Computed values

At the r2SCAN+rVV10 level, the etch step (*O)SiF3 + SF4(g) → *OSF3 + SiF4(g) (SF4 breaking the last Si-O back bond; once the site has reacted with 2 HF) on noncrystalline SiO2 surface with 4.1 OH per 100 Å² (four-coordinate Si site, Si-F = 1.56/1.57/1.57 Å and Si-O = 1.60 Å in the initial state, 1.60 Å bond dissociates, 1.45 nm² periodic cell) (remark: one patch of a glass that a learned potential made; one site of one small amorphous model; the surface is metastable, as it has a lower form) shows a newly formed O–S bond distance in the product state of 1.67 Å.